* IrCuZn4 [P4/mmm]: HSE06 ΔH_f 0.05 eV per atom
* PbZnTe₂ (lead zinc telluride) [P4̄m2]: MACE-MPA-0 (machine-learned potential) ΔH_f -0.32 eV per atom